Simulation summary

At the r2SCAN level, the (11-21) surface of Sc2MoO6 (space group P321) shows a surface energy per unit area of 0.95 J m⁻².
At the r2SCAN level, the (001) surface of Mg2Cd3Se5 (space group I-4m2) shows a surface energy per unit area of 0.50 J m⁻².
According to r2SCAN+rVV10, Ga2 Sr1 Te4(023) surface (space group Cccm, #66) (remark: may be polar) has a surface energy per unit area of 0.45 J m⁻².
At the r2SCAN level, the (010) surface of Cd2P2O7 (space group P-1) shows a surface energy per unit area of 0.57 J m⁻².
According to r2SCAN, Ge1 La4 Te3(001) surface (space group I4/mmm, #139) has a surface energy per unit area of 0.53 J m⁻².
According to r2SCAN+rVV10, half-Heusler ScNiBi(210) surface (space group F-43m, #216) (spin polarization neglected) has a surface energy per unit area of 1.61 J m⁻².
At the r2SCAN level, Al1 In2 N3(010) surface (space group Cmc2₁, #36) shows a surface energy per unit area of 1.72 J m⁻².
At the r2SCAN level, Pt1 Ti1 Zn2(211) surface (space group F-43m, #216) shows a surface energy per unit area of 1.74 J m⁻².